First-principles data

rhombohedral YScN2 (space group R-3m, rhombohedral), molybdenum at the yttrium position (Mo_{Y}); a hydrogen-like model (on r2SCAN's band mass) (remark: a hydrogen-like estimate); defect's donor level by HSE06, below the conduction-band bottom: 0.00 eV; defect's deepest level by HSE06, from the nearer band edge: 0.01 eV
hexagonal perovskite Ba5Ta4O15(0001) surface; DFT (r2SCAN); adsorption energy of H2O on a metal or metalloid ion: -0.84 eV; adsorption energy of NH3 on a metal or metalloid ion: -0.64 eV; adsorption energy of H2O on a metal or metalloid ion less that of NH3: -0.20 eV
orthorhombic CeFe2Al10 (space group Cmcm, orthorhombic); DFT (r2SCAN); formation energy: -0.30 eV per atom
tetragonal MgHg2CdSe4 (space group I-42m, tetragonal); DFT (r2SCAN); formation energy: -0.68 eV per atom
monoclinic K2GeTe4 (space group P2_1/c, monoclinic); DFT (r2SCAN); formation energy: -0.67 eV per atom
tetragonal YMnB (space group P4/nmm, tetragonal); DFT (r2SCAN) (remark: the magnetic order is undecided); largest atomic moment: 2.11 μB; magnetisation: 0.48 T; size of the spin polarisation at Fermi level: 11 %; lead of parallel spins over the best other order: 4 meV per magnetic atom
orthorhombic PbAl2S4(010) surface (space group Cccm, orthorhombic); DFT (r2SCAN); surface energy: 0.20 J/m²
orthorhombic Rb2TiO(P2O7) (space group Pnma, orthorhombic), (100) surface; DFT (r2SCAN); adsorption energy of H on an anion: 0.66 eV
Cs2Hg6S7 (space group P42nm); r2SCAN+rVV10; formation energy: -0.54 eV per atom
monoclinic ScAl31Sb16P16(11-1) surface (space group C2, monoclinic); DFT (r2SCAN); surface energy: 0.79 J/m²
CsSrI3 (space group Cmcm), (131) surface; DFT (r2SCAN); surface energy: 0.19 J/m²
LuAuO2 (space group R-3m); DFT (r2SCAN); bulk modulus: 134 GPa